## h-BN [P63/mmc], N on B's site, at the measured lattice, charge +1, spin 1/2, about D3h symmetry, nucleus: N with 3 B at 1.42 to 1.46 Å, 2.89 Å from the atom with the most spin, mean of 3 alike
DD-PBE0 on HSE06 geometries results
isotropic part of the nitrogen-14 hyperfine tensor: 1.04 MHz
nitrogen-14 anisotropic hyperfine parameter (A∥ − a)/2: 1.34 MHz
e²Qq/h (¹⁴N): 0.16 MHz
net unpaired spin inside the atomic Voronoi polyhedron: 0.025 electrons

## wurtzite GaN [P63mc], Rh on Ga's site, charge -1, spin 3/2, about C3v symmetry, nucleus: N with 3 Ga at 1.90 Å and 1 Rh at 2.13 Å, 2.13 Å from the atom with the most spin, mean of 4 alike
DD-PBE0 on HSE06 geometries results
isotropic part of the nitrogen-14 hyperfine tensor: 7.80 MHz
nitrogen-14 anisotropic hyperfine parameter (A∥ − a)/2: 1.79 MHz
e²Qq/h (¹⁴N): -0.48 MHz
net unpaired spin inside the atomic Voronoi polyhedron: 0.168 electrons

## wurtzite AlN [P63mc], Ti on Al's site, charge 0, spin 1/2, about Cs symmetry, nucleus: N with 3 Al at 1.87 to 1.88 Å and 1 Ti at 2.06 Å, 2.06 Å from the atom with the most spin
DD-PBE0 on HSE06 geometries results
isotropic part of the nitrogen-14 hyperfine tensor: -3.03 MHz
nitrogen-14 anisotropic hyperfine parameter (A∥ − a)/2: 1.17 MHz
e²Qq/h (¹⁴N): 0.38 MHz
net unpaired spin inside the atomic Voronoi polyhedron: 0.026 electrons

## beta-Si₃N₄, interstitial Ir atom (Irᵢ), charge -2, spin 1/2, about C3h symmetry, nucleus: N with 3 Si at 1.73 to 1.75 Å, 5.42 Å from the atom with the most spin, mean of 6 alike
PBEsol on HSE06 geometries results
remark: this charge is never the stable one
isotropic part of the nitrogen-14 hyperfine tensor: 1.08 MHz
nitrogen-14 anisotropic hyperfine parameter (A∥ − a)/2: 0.12 MHz
e²Qq/h (¹⁴N): -2.28 MHz
net unpaired spin inside the atomic Voronoi polyhedron: 0.003 electrons

## Si2N2O [Cmc21], Co on Si's site, charge 0, spin 5/2, about C1 symmetry, nucleus: N with 2 Si at 1.70 to 1.71 Å and 1 Co at 1.83 Å, 1.83 Å from the atom with the most spin
DD-PBE0 on HSE06 geometries results
isotropic part of the nitrogen-14 hyperfine tensor: 9.60 MHz
nitrogen-14 anisotropic hyperfine parameter (A∥ − a)/2: -1.81 MHz
e²Qq/h (¹⁴N): -0.81 MHz
net unpaired spin inside the atomic Voronoi polyhedron: 0.356 electrons

## ordered Hf₀.₅Zr₀.₅O₂ [#7], Ta–N defect pair (Ta_Hf–N_O), polar orthorhombic phase, Hf and Zr in alternate (001) planes, charge -1, spin 1/2, on the O site with 2 Hf and 2 Zr at a mean 2.19 Å, about C1 symmetry, nucleus: N with 1 Ta at 2.03 Å, 2 Zr at 2.09 to 2.19 Å and 1 Hf at 2.21 Å, part of the defect, 2.03 Å from the atom with the most spin
PBEsol on HSE06 geometries results
isotropic part of the nitrogen-14 hyperfine tensor: -1.42 MHz
nitrogen-14 anisotropic hyperfine parameter (A∥ − a)/2: 0.86 MHz
e²Qq/h (¹⁴N): 0.80 MHz
net unpaired spin inside the atomic Voronoi polyhedron: 0.017 electrons